formula  space group  case  theory  remark  result
tetragonal LaScAl2O6  P4/mmm  applied [100]–[001] shear of +0.75%  SevenNet-0 (machine-learned potential)  -  energy relative to the unstrained cell 0.182 meV/atom; shear stress 0.747 GPa
monoclinic NbW2AgAl5  C2  +0.5% (100) biaxial strain  MACE-MPA-0 (machine-learned potential)  -  energy relative to the unstrained cell 0.148 meV/atom; mean in-plane stress, positive in tension 0.479 GPa
orthorhombic Cs3Na6SbAs2O12  I222  applied [010]–[001] shear of +1.5%  r2SCAN meta-GGA  -  energy relative to the unstrained cell 0.184 meV/atom; shear stress 0.229 GPa
rhombohedral As2S2Se  R-3m  +0.75% (0001) biaxial strain  PET-MAD-S 1.6+D3(BJ) (machine-learned potential)  -  energy relative to the unstrained cell 0.892 meV/atom; mean in-plane stress, positive in tension 0.878 GPa
monoclinic ordered W0.5Mo0.5Se0.25Te1.75  Cm  +2% (100) biaxial strain  r2SCAN+rVV10  doubtful: two programs disagree under rev-vdW-DF2  energy relative to the unstrained cell 9.651 meV/atom
CdZn2BiSb  P-3m1  -0.5% biaxial strain in the (0001) plane  PET-OMAD-S (machine-learned potential)  -  energy relative to the unstrained cell 0.285 meV/atom; mean in-plane stress, positive in tension -0.377 GPa
orthorhombic Y4Co3Zn  Pmm2  -0.5% (010) biaxial strain  MACE-MPA-0 (machine-learned potential)  -  energy relative to the unstrained cell 0.183 meV/atom; mean in-plane stress, positive in tension -0.278 GPa
MnCo2Ge  Fm-3m  -1.6% biaxial strain in the (001) plane  PET-OMat-S (machine-learned potential)  -  energy relative to the unstrained cell 4.399 meV/atom; mean in-plane stress, positive in tension -3.587 GPa
chalcopyrite ZnSnAs2  -  +1.5% (001) biaxial strain  DFT-LDA  -  energy relative to the unstrained cell 2.997 meV/atom; mean in-plane stress, positive in tension 1.316 GPa
orthorhombic CeSi  Pnma  +1.6% uniaxial deformation along [010]  SevenNet-l3i5 (machine-learned potential)  -  energy relative to the unstrained cell 1.070 meV/atom; uniaxial stress, positive in tension 0.924 GPa
trigonal Fe7Mn3  P3m1  applied [0001]–[11-20] shear of +4.5%  MEAM (force field)  -  energy relative to the unstrained cell 2.542 meV/atom; shear stress 1.484 GPa
orthorhombic ordered Ga0.8Al0.2As0.4Sb0.6  Imm2  (100) plane strained biaxially by +2%, remaining dimensions unchanged  PET-OMAD-S (machine-learned potential)  -  energy relative to the unstrained cell 8.205 meV/atom; mean in-plane stress, positive in tension 2.420 GPa